formula & space group & case & functional & ρλ along the a axis at constant λ [×10⁻¹⁶ Ω m²] & ρ₀λ product along c (constant mean free path approximation) [×10⁻¹⁶ Ω m²] & resistivity-mean free path product ρλ in the constant-λ approximation (from the orientationally averaged conductivity) [×10⁻¹⁶ Ω m²] \\
\hline
K$_{2}$Hg$_{7}$ & P$\bar{3}$m1 & after r2SCAN structural relaxation & GGA-PBEsol & 23.3 & 24.2 & 23.6 \\